{"compound": "gallium monoarsenide", "space_group": "F-43m, no. 216", "system": "γ-line for a rigid shift of 1/2[1-10] on the (111) plane, in the shuffle set, with 10×10²⁰ free electrons per cm³", "method": "PBEsol on r2SCAN geometries", "remark": "not checked against measurements", "unstable stacking fault energy γ_usf with in-plane relaxation also allowed [mJ/m²]": 740}
{"compound": "Ir(111) with 25% of its top-layer atoms replaced by Ru", "method": "r2SCAN+rVV10", "remark": "the added element's arrangement is assumed", "work function Φ [eV]": 5.52}
{"compound": "gaseous Pd(dmamp)2", "system": "dmamp: 1-dimethylamino-2-methyl-2-propoxo", "method": "ωB97M-V//PBE0-D3(BJ)", "ground-state spin multiplicity (2S+1)": 1}
{"compound": "the 180° domain wall on (11-20) in wurtzite ZnS", "system": "the armchair inversion boundary, at -4% biaxial strain across the polar axis", "method": "r2SCAN+rVV10", "remark": "not checked against measurements", "domain wall energy [mJ/m²]": 272.3, "barrier to domain-wall propagation by one step, whole wall moving together [mJ/m²]": 182.3, "electric field at which the barrier to whole-wall motion vanishes at 0 K [MV/cm]": 28, "change in polarization across the domain wall [μC/cm2]": 144.7}